Calculated properties

## amorphous-phase SnO2, reaction Sn-O + H2O → Sn-OH + H-O of one molecule with one Sn-O bond, transition-state structure at one low-product-energy Sn–O bond of 1.97 Å, attacked Sn with 5 O neighbours, leaving O with 2 Sn neighbours, bond angle 142° to it at the leaving O
r2SCAN+rVV10 results
remark: a learned potential made the glass; other bonds change too; the attacked bond doesn't fully break
attacked-Sn Bader charge: 2.52 e
Bader charge q(O) of the leaving atom: -1.26 e
Bader charge on the O atom of the molecule: -1.30 e
QTAIM charge of the transferred H atom: 0.64 e